DFT results

crystal & symmetry & system & theory & remark & free-to-bound emission linewidth at 300 K (electron capture in charge state +2) [eV] \\
\hline
luzonite Ga3AlAs4 & P-43m & interstitial Ti, an ordered alloy & HSE06 & a lower state may be missing; this method missed its lab check on levels & 0.20 \\